First-principles data

- Tl2Se (space group P-3m1): LDA (remark: doubtful: it relaxed to a cell whose proportions differ from the given one's by over 8%) K0 28 GPa
- TiTaIrRu5 (space group Pmm2): PET-OMat-S (machine-learned potential) K0 250 GPa